DFT results

HSE12s predicts that Se substituting for S (next to 2 Te and 1 Zr) in a sheet of ZrTeS4 (1 in 48) (remark: doubtful: the cells may differ in a second way, such as a distortion that only some of them made, so their differences needn't come from the stated change) has an ionization potential of 6.53 eV.